DFT results

Crystal, Symmetry, System, Method, Remark, Result
4H-SiC, -, "vanadium atom occupying a Si lattice site, 1×10²⁰ defects per cm³ on Si k sites of the 4H polytype, -1 charge state, 2 unpaired electrons each, excluding scattering by free carriers", r²SCAN + T-matrix and Boltzmann transport, this method missed its lab check on dopants that give free carriers; the defect's scattering is probably a little low; leaves out scattering by the defect's spin or reorientation, mean phonon-defect scattering rate from the force-constant change alone (2 THz) 0.14 ns⁻¹; mean phonon-defect scattering rate from the force-constant change alone (3 THz) 0.74 ns⁻¹; mean phonon-defect scattering rate from the force-constant change alone (4 THz) 2.8 ns⁻¹; mean phonon-defect scattering rate from the force-constant change alone (6 THz) 62 ns⁻¹; mean phonon-defect scattering rate from the force-constant change alone (8 THz) 120 ns⁻¹; mean phonon-defect scattering rate from the force-constant change alone (12 THz) 47 ns⁻¹
monoclinic Ga2O3, -, "As atom occupying a Ga lattice site, octahedral Ga position, charge q = 0, defect density 1e20 cm⁻³", r²SCAN + T-matrix and Boltzmann transport, this method missed its lab check, mean phonon-defect scattering rate from the force-constant change alone (1.5 THz) 0.82 ns⁻¹; mean phonon-defect scattering rate from the force-constant change alone (2 THz) 3.9 ns⁻¹; mean phonon-defect scattering rate from the force-constant change alone (3 THz) 33 ns⁻¹; mean phonon-defect scattering rate from the force-constant change alone (4 THz) 56 ns⁻¹; mean phonon-defect scattering rate from the force-constant change alone (6 THz) 53 ns⁻¹
wurtzite GaN, P63mc, "Bi atom occupying a Ga lattice site, 1 × 10²⁰ neutral defects per cubic centimeter", r²SCAN + T-matrix and Boltzmann transport, this method missed its lab check, mean phonon-defect scattering rate from the force-constant change alone (1 THz) 0.33 ns⁻¹; mean phonon-defect scattering rate from the force-constant change alone (1.5 THz) 2.0 ns⁻¹; mean phonon-defect scattering rate from the force-constant change alone (2 THz) 9.5 ns⁻¹; mean phonon-defect scattering rate from the force-constant change alone (3 THz) 160 ns⁻¹; mean phonon-defect scattering rate from the force-constant change alone (4 THz) 87 ns⁻¹; mean phonon-defect scattering rate from the force-constant change alone (6 THz) 35 ns⁻¹
rock salt MgO, -, "Ni atom occupying a Mg lattice site, charge state +2, free-carrier scattering neglected, defect concentration 1 × 10²⁰ cm⁻³", HSE06 (partly with r²SCAN force constants) + T-matrix and Boltzmann transport, the same calculation in r2SCAN missed its lab check on dopants that give free carriers; the defect's scattering is probably a little low, mean phonon-defect scattering rate from the force-constant change alone (2 THz) 0.083 ns⁻¹; mean phonon-defect scattering rate from the force-constant change alone (3 THz) 0.45 ns⁻¹; mean phonon-defect scattering rate from the force-constant change alone (4 THz) 1.7 ns⁻¹; mean phonon-defect scattering rate from the force-constant change alone (6 THz) 31 ns⁻¹; mean phonon-defect scattering rate from the force-constant change alone (8 THz) 96 ns⁻¹; mean phonon-defect scattering rate from the force-constant change alone (12 THz) 150 ns⁻¹
zinc blende GaAs, -, "Be atom occupying a Ga lattice site, charge state -1, free-carrier scattering neglected, defect concentration 1 × 10²⁰ cm⁻³", PBEsol (partly with r²SCAN force constants) + T-matrix and Boltzmann transport, the same calculation in r2SCAN missed its lab check on dopants that give free carriers; the defect's scattering is probably a little low, mean phonon-defect scattering rate from the force-constant change alone (0.5 THz) 0.0027 ns⁻¹; mean phonon-defect scattering rate from the force-constant change alone (1 THz) 0.064 ns⁻¹; mean phonon-defect scattering rate from the force-constant change alone (1.5 THz) 0.65 ns⁻¹; mean phonon-defect scattering rate from the force-constant change alone (2 THz) 6.4 ns⁻¹; mean phonon-defect scattering rate from the force-constant change alone (3 THz) 15 ns⁻¹; mean phonon-defect scattering rate from the force-constant change alone (4 THz) 4.4 ns⁻¹
alpha-Al2O3, R-3c, "Nb atom occupying an Al lattice site, q = -1, S = 3/2, without phonon–carrier scattering, n_def = 1×10²⁰ cm⁻³", HSE06 (partly with r²SCAN force constants) + T-matrix and Boltzmann transport, the same calculation in r2SCAN missed its lab check on dopants that give free carriers; the defect's scattering is probably a little low; leaves out scattering by the defect's spin or reorientation, mean phonon-defect scattering rate from the force-constant change alone (2 THz) 0.82 ns⁻¹; mean phonon-defect scattering rate from the force-constant change alone (3 THz) 4.3 ns⁻¹; mean phonon-defect scattering rate from the force-constant change alone (4 THz) 14 ns⁻¹; mean phonon-defect scattering rate from the force-constant change alone (6 THz) 82 ns⁻¹; mean phonon-defect scattering rate from the force-constant change alone (8 THz) 110 ns⁻¹; mean phonon-defect scattering rate from the force-constant change alone (12 THz) 160 ns⁻¹
zinc indium gallium oxide ZnInGaO4, R3m, "Ge atom occupying an In lattice site, ordered model, q = +1, n_def = 1×10²⁰ cm⁻³, without phonon-carrier scattering", r²SCAN + T-matrix and Boltzmann transport, "this method missed its lab check on dopants that give free carriers; the defect's scattering is probably a little low; the real, disordered material conducts heat much less well", mean phonon-defect scattering rate from the force-constant change alone (0.5 THz) 0.0055 ns⁻¹; mean phonon-defect scattering rate from the force-constant change alone (1 THz) 0.076 ns⁻¹; mean phonon-defect scattering rate from the force-constant change alone (1.5 THz) 0.36 ns⁻¹; mean phonon-defect scattering rate from the force-constant change alone (2 THz) 1.1 ns⁻¹; mean phonon-defect scattering rate from the force-constant change alone (3 THz) 33 ns⁻¹; mean phonon-defect scattering rate from the force-constant change alone (4 THz) 33 ns⁻¹
cubic diamond (C), -, "Y on a lattice site, charge state q = 0, spin S = 1/2, defect density 1×10²⁰ cm⁻³", HSE06 (partly with r²SCAN force constants) + T-matrix and Boltzmann transport, "the same calculation in r2SCAN missed its lab check; leaves out scattering by the defect's spin or reorientation; from a small supercell, whose images affect the defect strongly; rough, as an atom is too loosely held to be harmonic", mean phonon-defect scattering rate from the force-constant change alone (4 THz) 35 ns⁻¹; mean phonon-defect scattering rate from the force-constant change alone (6 THz) 52 ns⁻¹; mean phonon-defect scattering rate from the force-constant change alone (8 THz) 350 ns⁻¹; mean phonon-defect scattering rate from the force-constant change alone (12 THz) 210 ns⁻¹; mean phonon-defect scattering rate from the force-constant change alone (16 THz) 180 ns⁻¹; mean phonon-defect scattering rate from the force-constant change alone (24 THz) 140 ns⁻¹
wurtzite ZnO, P63mc, "Na atom occupying a Zn lattice site, charge state -1, free-carrier scattering neglected, defect concentration 1 × 10²⁰ cm⁻³", HSE06 (partly with r²SCAN force constants) + T-matrix and Boltzmann transport, the same calculation in r2SCAN missed its lab check on dopants that give free carriers; the defect's scattering is probably a little low; the longest shear waves are probably too slow, mean phonon-defect scattering rate from the force-constant change alone (0.5 THz) 0.025 ns⁻¹; mean phonon-defect scattering rate from the force-constant change alone (1 THz) 0.32 ns⁻¹
bixbyite In2O3, Ia-3, "Ge on In's site, S6-symmetric In site, charge +1, no free-carrier scattering, 1e20 defects/cm³", HSE06 (partly with r²SCAN force constants) + T-matrix and Boltzmann transport, the same calculation in r2SCAN missed its lab check on dopants that give free carriers; the defect's scattering is probably a little low, mean phonon-defect scattering rate from the force-constant change alone (0.5 THz) 0.0043 ns⁻¹; mean phonon-defect scattering rate from the force-constant change alone (1 THz) 0.062 ns⁻¹; mean phonon-defect scattering rate from the force-constant change alone (1.5 THz) 0.32 ns⁻¹; mean phonon-defect scattering rate from the force-constant change alone (2 THz) 1.2 ns⁻¹; mean phonon-defect scattering rate from the force-constant change alone (3 THz) 13 ns⁻¹; mean phonon-defect scattering rate from the force-constant change alone (4 THz) 33 ns⁻¹
c-BN, -, "As atom occupying a B lattice site, net charge +1, 1 unpaired e⁻, 1E20 defects/cc, free-carrier scattering omitted", HSE06 (partly with r²SCAN force constants) + T-matrix and Boltzmann transport, "the same calculation in r2SCAN missed its lab check on dopants that give free carriers; the defect's scattering is probably a little low; leaves out scattering by the defect's spin or reorientation; from a small supercell, whose images affect the defect strongly", mean phonon-defect scattering rate from the force-constant change alone (3 THz) 0.14 ns⁻¹; mean phonon-defect scattering rate from the force-constant change alone (4 THz) 0.48 ns⁻¹; mean phonon-defect scattering rate from the force-constant change alone (6 THz) 2.8 ns⁻¹; mean phonon-defect scattering rate from the force-constant change alone (8 THz) 12 ns⁻¹; mean phonon-defect scattering rate from the force-constant change alone (12 THz) 98 ns⁻¹; mean phonon-defect scattering rate from the force-constant change alone (16 THz) 100 ns⁻¹